trigonal Al₂PrSi₂ in P-3m1 | DFT (PBEsol) | electronic density of states near the Fermi level (within about 0.2 eV): 1.406 states/eV per atom | electron spin polarization in an energy window around EF: 81.49 % | largest local spin magnetic moment μ_spin: 2.093 Bohr magnetons
Sb₂SeTe₂, neutral antisite Te on the Sb sublattice (next to 2 Se and 4 Te) in a sheet, periodic cell with 20 atoms | r2SCAN meta-GGA (remark: doubtful) | total magnetization of the cell: 0.333 Bohr magnetons | largest local spin magnetic moment μ_spin: 0.097 Bohr magnetons
V3Pd2 in I4/mmm | AM05 | electronic density of states near the Fermi level (within about 0.4 eV): 0.916 states/eV per atom
Pt4Ni3Al2 in C2/m, Co substituting for Pt (next to 4 Al, 4 Ni and 4 Pt), 1 in 16 | r2SCAN meta-GGA (remark: doubtful: the cells may be in different spin or electronic states, so their differences needn't come from the stated change) | electronic density of states near the Fermi level (within about 0.4 eV): 0.710 states/eV per atom
MgPt2In in P4/mmm | MS-PBEl | electronic density of states near the Fermi level (within about 0.4 eV): 0.288 states/eV per atom
orthorhombic Cu₂SrO₃ in Cmmm | BLYP | electronic density of states near the Fermi level (within about 0.4 eV): 0.340 states/eV per atom
cubic IrMnCrSi in F-43m | SevenNet-0 (machine-learned potential) (remark: without LO-TO splitting) | highest phonon wavenumber at q = 0 (without LO–TO splitting): 296 cm^-1
tetragonal Pd₆CrV in P4/mmm, neutral C interstitial defect, periodic cell with 32 atoms | MVS | electronic density of states near the Fermi level (within about 0.4 eV): 0.920 states/eV per atom | electron spin polarization in an energy window around EF: 56.54 % | total magnetization of the cell: 18.3 Bohr magnetons | largest local spin magnetic moment μ_spin: 3.575 Bohr magnetons
monoclinic Zr₂Y₂O₇ in C2/m | TM | computed minimum direct band gap: 4.302 eV
Sc4Ga3Ge in Pmm2, neutral Sc vacancy (next to 5 Ga and 2 Ge), 32-atom cell | r2SCAN meta-GGA | electronic density of states near the Fermi level (within about 0.4 eV): 0.656 states/eV per atom
pyrochlore In₂Si₂O₇, Bi substitutional on In, on 1 of 8 sublattice sites | HSE06 hybrid DFT (remark: doubtful: it includes the strain energy of another functional's geometry) | substitution energy E_sub: 2.16 eV
(010)-oriented monoclinic ordered Cd₀.₅Zn₀.₅S surface in Cm, 3.9-Å-thick slab | HSE06 hybrid DFT | specific surface energy: 0.33 J m-2